DFT results

With PBEsol, we obtain for vacancy-mediated Ti diffusion on the Ga sublattice in GaP (gallium phosphide) (path: the lowest for long-range travel, charge -2) (remark: not checked against measurements) a lowest eigenvalue of the saddle-point elastic dipole tensor relative to the orientation-averaged ground state (positive for lattice expansion) of -2.8 eV, a second-largest eigenvalue of the migration dipole tensor P_sad − ⟨Pgs⟩, ground state averaged over its orientations, positive sign for dilation of 0.0 eV and a maximum eigenvalue of the elastic dipole difference P_saddle − ⟨Pgs⟩, with ⟨ ⟩ the average over orientations (positive = expansive) of 5.1 eV.
With PBEsol, we obtain for interstitial Ag diffusion in HfZrO₄ (HZO) [Pc] (an ordered alloy, path: the lowest for long-range travel along one line, charge +1) (remark: a rival form or path lies close; not checked against measurements) a lowest eigenvalue of the saddle-point elastic dipole tensor relative to the orientation-averaged ground state (positive for lattice expansion) of -10.1 eV, a second-largest eigenvalue of the migration dipole tensor P_sad − ⟨Pgs⟩, ground state averaged over its orientations, positive sign for dilation of 3.0 eV and a maximum eigenvalue of the elastic dipole difference P_saddle − ⟨Pgs⟩, with ⟨ ⟩ the average over orientations (positive = expansive) of 18.2 eV.
Calculations on interstitial Ga diffusion in A-type lanthanum oxide (path: the lowest for long-range travel within one plane, charge +1) with r2SCAN (remark: a rival form or path lies close; not checked against measurements) yield a lowest eigenvalue of the saddle-point elastic dipole tensor relative to the orientation-averaged ground state (positive for lattice expansion) of 2.8 eV, a second-largest eigenvalue of the migration dipole tensor P_sad − ⟨Pgs⟩, ground state averaged over its orientations, positive sign for dilation of 11.5 eV and a maximum eigenvalue of the elastic dipole difference P_saddle − ⟨Pgs⟩, with ⟨ ⟩ the average over orientations (positive = expansive) of 19.4 eV.
With PBEsol, we obtain for vacancy-mediated Bi diffusion on the Si sublattice in 4H-silicon carbide (path: the lowest for long-range travel within one plane, charge +1) (remark: a rival form or path lies close; the supercell may bias an open shell's anisotropy; not checked against measurements) a lowest eigenvalue of the saddle-point elastic dipole tensor relative to the orientation-averaged ground state (positive for lattice expansion) of 3.9 eV, a second-largest eigenvalue of the migration dipole tensor P_sad − ⟨Pgs⟩, ground state averaged over its orientations, positive sign for dilation of 8.7 eV and a maximum eigenvalue of the elastic dipole difference P_saddle − ⟨Pgs⟩, with ⟨ ⟩ the average over orientations (positive = expansive) of 32.5 eV.
Calculations on interstitial S diffusion in C (carbon) [Fd3̄m] (path: the lowest for long-range travel, charge 0) with r2SCAN (remark: this method missed its lab check) yield a lowest eigenvalue of the saddle-point elastic dipole tensor relative to the orientation-averaged ground state (positive for lattice expansion) of -21.8 eV, a second-largest eigenvalue of the migration dipole tensor P_sad − ⟨Pgs⟩, ground state averaged over its orientations, positive sign for dilation of -10.3 eV and a maximum eigenvalue of the elastic dipole difference P_saddle − ⟨Pgs⟩, with ⟨ ⟩ the average over orientations (positive = expansive) of 43.4 eV.
Calculations on vacancy-mediated O diffusion on the S sublattice in cubic zinc sulfide (path: the lowest for long-range travel, charge +2) with HSE06 (remark: not checked against measurements) yield a lowest eigenvalue of the saddle-point elastic dipole tensor relative to the orientation-averaged ground state (positive for lattice expansion) of 4.8 eV, a second-largest eigenvalue of the migration dipole tensor P_sad − ⟨Pgs⟩, ground state averaged over its orientations, positive sign for dilation of 5.0 eV and a maximum eigenvalue of the elastic dipole difference P_saddle − ⟨Pgs⟩, with ⟨ ⟩ the average over orientations (positive = expansive) of 10.5 eV.
With RPBE, we obtain for vacancy-mediated P diffusion on the Si sublattice in fluorite-type cobalt disilicide (path: the lowest for long-range travel) (remark: not checked against measurements) a lowest eigenvalue of the saddle-point elastic dipole tensor relative to the orientation-averaged ground state (positive for lattice expansion) of -3.3 eV, a second-largest eigenvalue of the migration dipole tensor P_sad − ⟨Pgs⟩, ground state averaged over its orientations, positive sign for dilation of -0.9 eV and a maximum eigenvalue of the elastic dipole difference P_saddle − ⟨Pgs⟩, with ⟨ ⟩ the average over orientations (positive = expansive) of 15.1 eV.
With r2SCAN, we obtain for interstitial Ta diffusion in AlN (aluminum nitride) (path: the lowest for long-range travel within one plane, charge +2) (remark: the supercell may bias an open shell's anisotropy; not checked against measurements) a lowest eigenvalue of the saddle-point elastic dipole tensor relative to the orientation-averaged ground state (positive for lattice expansion) of -7.7 eV, a second-largest eigenvalue of the migration dipole tensor P_sad − ⟨Pgs⟩, ground state averaged over its orientations, positive sign for dilation of -1.3 eV and a maximum eigenvalue of the elastic dipole difference P_saddle − ⟨Pgs⟩, with ⟨ ⟩ the average over orientations (positive = expansive) of 7.3 eV.
With PBEsol, we obtain for interstitial Li diffusion in sinoite (disilicon dinitride oxide) (path: the lowest for long-range travel along one line, charge +1) (remark: not checked against measurements) a lowest eigenvalue of the saddle-point elastic dipole tensor relative to the orientation-averaged ground state (positive for lattice expansion) of 1.8 eV, a second-largest eigenvalue of the migration dipole tensor P_sad − ⟨Pgs⟩, ground state averaged over its orientations, positive sign for dilation of 4.3 eV and a maximum eigenvalue of the elastic dipole difference P_saddle − ⟨Pgs⟩, with ⟨ ⟩ the average over orientations (positive = expansive) of 6.7 eV.
Calculations on C migration by the interstitial mechanism in HfSiO4 [I41/amd] (path: the lowest for long-range travel along one line, charge -2) with PBEsol (remark: a rival form or path lies close; not checked against measurements) yield a lowest eigenvalue of the saddle-point elastic dipole tensor relative to the orientation-averaged ground state (positive for lattice expansion) of -21.9 eV, a second-largest eigenvalue of the migration dipole tensor P_sad − ⟨Pgs⟩, ground state averaged over its orientations, positive sign for dilation of -7.6 eV and a maximum eigenvalue of the elastic dipole difference P_saddle − ⟨Pgs⟩, with ⟨ ⟩ the average over orientations (positive = expansive) of -0.2 eV.
Calculations on Au migration by the interstitial mechanism in bixbyite In2O3 [Ia-3] (path: the lowest for long-range travel, charge +3) with HSE06 (remark: not checked against measurements) yield a lowest eigenvalue of the saddle-point elastic dipole tensor relative to the orientation-averaged ground state (positive for lattice expansion) of -6.1 eV, a second-largest eigenvalue of the migration dipole tensor P_sad − ⟨Pgs⟩, ground state averaged over its orientations, positive sign for dilation of 3.8 eV and a maximum eigenvalue of the elastic dipole difference P_saddle − ⟨Pgs⟩, with ⟨ ⟩ the average over orientations (positive = expansive) of 5.9 eV.
With r2SCAN, we obtain for interstitial In diffusion in α-alumina (path: the lowest for long-range travel along one line, charge +1) (remark: a rival form or path lies close; not checked against measurements) a lowest eigenvalue of the saddle-point elastic dipole tensor relative to the orientation-averaged ground state (positive for lattice expansion) of -12.8 eV, a second-largest eigenvalue of the migration dipole tensor P_sad − ⟨Pgs⟩, ground state averaged over its orientations, positive sign for dilation of 4.4 eV and a maximum eigenvalue of the elastic dipole difference P_saddle − ⟨Pgs⟩, with ⟨ ⟩ the average over orientations (positive = expansive) of 22.7 eV.
Calculations on vacancy-mediated Ge diffusion on the Cu sublattice in Cu (copper) (path: the lowest for long-range travel) with r2SCAN (remark: a rival form or path lies close; the same calculation in PBEsol missed its lab check) yield a lowest eigenvalue of the saddle-point elastic dipole tensor relative to the orientation-averaged ground state (positive for lattice expansion) of -0.2 eV, a second-largest eigenvalue of the migration dipole tensor P_sad − ⟨Pgs⟩, ground state averaged over its orientations, positive sign for dilation of 0.4 eV and a maximum eigenvalue of the elastic dipole difference P_saddle − ⟨Pgs⟩, with ⟨ ⟩ the average over orientations (positive = expansive) of 5.7 eV.
Calculations on interstitial Mg diffusion in Si (silicon) (path: the lowest for long-range travel, charge +2) with r2SCAN (remark: this method missed its lab check) yield a lowest eigenvalue of the saddle-point elastic dipole tensor relative to the orientation-averaged ground state (positive for lattice expansion) of -1.8 eV, a second-largest eigenvalue of the migration dipole tensor P_sad − ⟨Pgs⟩, ground state averaged over its orientations, positive sign for dilation of 5.1 eV and a maximum eigenvalue of the elastic dipole difference P_saddle − ⟨Pgs⟩, with ⟨ ⟩ the average over orientations (positive = expansive) of 5.1 eV.
Calculations on interstitial Sn diffusion in Ge (germanium) (path: the lowest for long-range travel, charge +2) with PBEsol (remark: a rival form or path lies close; the same calculation in r2SCAN missed its lab check) yield a lowest eigenvalue of the saddle-point elastic dipole tensor relative to the orientation-averaged ground state (positive for lattice expansion) of -1.6 eV, a second-largest eigenvalue of the migration dipole tensor P_sad − ⟨Pgs⟩, ground state averaged over its orientations, positive sign for dilation of -1.3 eV and a maximum eigenvalue of the elastic dipole difference P_saddle − ⟨Pgs⟩, with ⟨ ⟩ the average over orientations (positive = expansive) of -1.3 eV.
Calculations on interstitial P diffusion in monoclinic hafnium oxide (path: the lowest for long-range travel within one plane, charge -1) with HSE06 (remark: not checked against measurements) yield a lowest eigenvalue of the saddle-point elastic dipole tensor relative to the orientation-averaged ground state (positive for lattice expansion) of 3.4 eV, a second-largest eigenvalue of the migration dipole tensor P_sad − ⟨Pgs⟩, ground state averaged over its orientations, positive sign for dilation of 18.9 eV and a maximum eigenvalue of the elastic dipole difference P_saddle − ⟨Pgs⟩, with ⟨ ⟩ the average over orientations (positive = expansive) of 23.3 eV.
Calculations on vacancy-mediated C diffusion on the O sublattice in β-gallium oxide (path: the lowest for long-range travel along one line, charge 0) with PBEsol (remark: a rival form or path lies close; not checked against measurements) yield a lowest eigenvalue of the saddle-point elastic dipole tensor relative to the orientation-averaged ground state (positive for lattice expansion) of -24.9 eV, a second-largest eigenvalue of the migration dipole tensor P_sad − ⟨Pgs⟩, ground state averaged over its orientations, positive sign for dilation of -3.6 eV and a maximum eigenvalue of the elastic dipole difference P_saddle − ⟨Pgs⟩, with ⟨ ⟩ the average over orientations (positive = expansive) of 8.6 eV.
Calculations on interstitial Ag diffusion in monoclinic zirconia [P2₁/c] (path: the lowest for long-range travel, charge +1) with r2SCAN (remark: a rival form or path lies close; not checked against measurements) yield a lowest eigenvalue of the saddle-point elastic dipole tensor relative to the orientation-averaged ground state (positive for lattice expansion) of 0.7 eV, a second-largest eigenvalue of the migration dipole tensor P_sad − ⟨Pgs⟩, ground state averaged over its orientations, positive sign for dilation of 9.7 eV and a maximum eigenvalue of the elastic dipole difference P_saddle − ⟨Pgs⟩, with ⟨ ⟩ the average over orientations (positive = expansive) of 15.3 eV.
Calculations on Ge migration by the vacancy mechanism in Mo [Im-3m] (path: the lowest for long-range travel, on Mo's site, paired with a vacancy of Mo) with r2SCAN (remark: the same calculation in PBEsol missed its lab check) yield a lowest eigenvalue of the saddle-point elastic dipole tensor relative to the orientation-averaged ground state (positive for lattice expansion) of -4.2 eV, a second-largest eigenvalue of the migration dipole tensor P_sad − ⟨Pgs⟩, ground state averaged over its orientations, positive sign for dilation of 1.2 eV and a maximum eigenvalue of the elastic dipole difference P_saddle − ⟨Pgs⟩, with ⟨ ⟩ the average over orientations (positive = expansive) of 3.1 eV.
With r2SCAN, we obtain for vacancy-mediated Zr diffusion on the Ga sublattice in GaN (gallium nitride) (path: the lowest for long-range travel, charge -2) (remark: a rival form or path lies close; not checked against measurements) a lowest eigenvalue of the saddle-point elastic dipole tensor relative to the orientation-averaged ground state (positive for lattice expansion) of -3.3 eV, a second-largest eigenvalue of the migration dipole tensor P_sad − ⟨Pgs⟩, ground state averaged over its orientations, positive sign for dilation of 1.1 eV and a maximum eigenvalue of the elastic dipole difference P_saddle − ⟨Pgs⟩, with ⟨ ⟩ the average over orientations (positive = expansive) of 15.3 eV.
Calculations on vacancy-mediated Zn diffusion on the W sublattice in W (tungsten) (path: the lowest for long-range travel) with PBEsol (remark: this method missed its lab check) yield a lowest eigenvalue of the saddle-point elastic dipole tensor relative to the orientation-averaged ground state (positive for lattice expansion) of -3.5 eV, a second-largest eigenvalue of the migration dipole tensor P_sad − ⟨Pgs⟩, ground state averaged over its orientations, positive sign for dilation of 3.7 eV and a maximum eigenvalue of the elastic dipole difference P_saddle − ⟨Pgs⟩, with ⟨ ⟩ the average over orientations (positive = expansive) of 5.0 eV.
With HSE06, we obtain for N migration by the interstitial mechanism in anatase TiO2 [I41/amd] (path: the lowest for long-range travel, charge +3) (remark: not checked against measurements) a lowest eigenvalue of the saddle-point elastic dipole tensor relative to the orientation-averaged ground state (positive for lattice expansion) of -4.0 eV, a second-largest eigenvalue of the migration dipole tensor P_sad − ⟨Pgs⟩, ground state averaged over its orientations, positive sign for dilation of -3.0 eV and a maximum eigenvalue of the elastic dipole difference P_saddle − ⟨Pgs⟩, with ⟨ ⟩ the average over orientations (positive = expansive) of 3.9 eV.
With r2SCAN, we obtain for interstitial H diffusion in zinc-blende SiGe (an ordered alloy, path: the lowest for long-range travel, charge -1) (remark: not checked against measurements) a lowest eigenvalue of the saddle-point elastic dipole tensor relative to the orientation-averaged ground state (positive for lattice expansion) of -5.3 eV, a second-largest eigenvalue of the migration dipole tensor P_sad − ⟨Pgs⟩, ground state averaged over its orientations, positive sign for dilation of 2.5 eV and a maximum eigenvalue of the elastic dipole difference P_saddle − ⟨Pgs⟩, with ⟨ ⟩ the average over orientations (positive = expansive) of 2.5 eV.
Calculations on interstitial In diffusion in MgO (magnesium oxide) (path: the lowest for long-range travel, charge +1) with r2SCAN (remark: a rival form or path lies close; not checked against measurements) yield a lowest eigenvalue of the saddle-point elastic dipole tensor relative to the orientation-averaged ground state (positive for lattice expansion) of -11.6 eV, a second-largest eigenvalue of the migration dipole tensor P_sad − ⟨Pgs⟩, ground state averaged over its orientations, positive sign for dilation of 6.6 eV and a maximum eigenvalue of the elastic dipole difference P_saddle − ⟨Pgs⟩, with ⟨ ⟩ the average over orientations (positive = expansive) of 14.8 eV.
Calculations on O migration by the interstitial mechanism in beta-Si3N4 [P63/m] (path: the lowest for long-range travel along one line, charge -2) with HSE06 (remark: a rival form or path lies close; not checked against measurements) yield a lowest eigenvalue of the saddle-point elastic dipole tensor relative to the orientation-averaged ground state (positive for lattice expansion) of -8.2 eV, a second-largest eigenvalue of the migration dipole tensor P_sad − ⟨Pgs⟩, ground state averaged over its orientations, positive sign for dilation of -3.1 eV and a maximum eigenvalue of the elastic dipole difference P_saddle − ⟨Pgs⟩, with ⟨ ⟩ the average over orientations (positive = expansive) of 1.5 eV.
Calculations on interstitial P diffusion in AlAs (aluminum arsenide) (path: the lowest for long-range travel, charge -1) with r2SCAN (remark: not checked against measurements) yield a lowest eigenvalue of the saddle-point elastic dipole tensor relative to the orientation-averaged ground state (positive for lattice expansion) of -7.2 eV, a second-largest eigenvalue of the migration dipole tensor P_sad − ⟨Pgs⟩, ground state averaged over its orientations, positive sign for dilation of -2.3 eV and a maximum eigenvalue of the elastic dipole difference P_saddle − ⟨Pgs⟩, with ⟨ ⟩ the average over orientations (positive = expansive) of 9.9 eV.
With PBEsol, we obtain for B migration by the interstitial mechanism in hcp Ru [P63/mmc] (path: the lowest for long-range travel along one line) (remark: this method missed its lab check) a lowest eigenvalue of the saddle-point elastic dipole tensor relative to the orientation-averaged ground state (positive for lattice expansion) of -13.4 eV, a second-largest eigenvalue of the migration dipole tensor P_sad − ⟨Pgs⟩, ground state averaged over its orientations, positive sign for dilation of 11.8 eV and a maximum eigenvalue of the elastic dipole difference P_saddle − ⟨Pgs⟩, with ⟨ ⟩ the average over orientations (positive = expansive) of 11.8 eV.
Calculations on vacancy-mediated Sn diffusion on the Ni sublattice in MnP-type nickel monosilicide [Pnma] (path: the lowest for long-range travel along one line) with RPBE (remark: a rival form or path lies close; not checked against measurements) yield a lowest eigenvalue of the saddle-point elastic dipole tensor relative to the orientation-averaged ground state (positive for lattice expansion) of -1.2 eV, a second-largest eigenvalue of the migration dipole tensor P_sad − ⟨Pgs⟩, ground state averaged over its orientations, positive sign for dilation of 4.3 eV and a maximum eigenvalue of the elastic dipole difference P_saddle − ⟨Pgs⟩, with ⟨ ⟩ the average over orientations (positive = expansive) of 11.3 eV.
Calculations on interstitial C diffusion in rock-salt zirconium nitride [Fm3̄m] (path: the lowest for long-range travel) with PBEsol (remark: not checked against measurements) yield a lowest eigenvalue of the saddle-point elastic dipole tensor relative to the orientation-averaged ground state (positive for lattice expansion) of -2.2 eV, a second-largest eigenvalue of the migration dipole tensor P_sad − ⟨Pgs⟩, ground state averaged over its orientations, positive sign for dilation of 2.3 eV and a maximum eigenvalue of the elastic dipole difference P_saddle − ⟨Pgs⟩, with ⟨ ⟩ the average over orientations (positive = expansive) of 2.3 eV.
With PBEsol, we obtain for interstitial Na diffusion in rutile tin dioxide (path: the lowest for long-range travel along one line, charge +1) (remark: not checked against measurements) a lowest eigenvalue of the saddle-point elastic dipole tensor relative to the orientation-averaged ground state (positive for lattice expansion) of 0.3 eV, a second-largest eigenvalue of the migration dipole tensor P_sad − ⟨Pgs⟩, ground state averaged over its orientations, positive sign for dilation of 1.5 eV and a maximum eigenvalue of the elastic dipole difference P_saddle − ⟨Pgs⟩, with ⟨ ⟩ the average over orientations (positive = expansive) of 1.5 eV.
With r2SCAN, we obtain for vacancy-mediated As diffusion on the N sublattice in TiN (titanium nitride) (path: the lowest for long-range travel) (remark: a rival form or path lies close; not checked against measurements) a lowest eigenvalue of the saddle-point elastic dipole tensor relative to the orientation-averaged ground state (positive for lattice expansion) of 4.9 eV, a second-largest eigenvalue of the migration dipole tensor P_sad − ⟨Pgs⟩, ground state averaged over its orientations, positive sign for dilation of 9.1 eV and a maximum eigenvalue of the elastic dipole difference P_saddle − ⟨Pgs⟩, with ⟨ ⟩ the average over orientations (positive = expansive) of 23.2 eV.
With PBEsol, we obtain for interstitial B diffusion in InGaZnO₄ (IGZO) [P2/m] (with its cations ordered, path: the lowest for long-range travel along one line, charge +3) (remark: a rival form or path lies close; not checked against measurements) a lowest eigenvalue of the saddle-point elastic dipole tensor relative to the orientation-averaged ground state (positive for lattice expansion) of -0.9 eV, a second-largest eigenvalue of the migration dipole tensor P_sad − ⟨Pgs⟩, ground state averaged over its orientations, positive sign for dilation of 3.7 eV and a maximum eigenvalue of the elastic dipole difference P_saddle − ⟨Pgs⟩, with ⟨ ⟩ the average over orientations (positive = expansive) of 5.3 eV.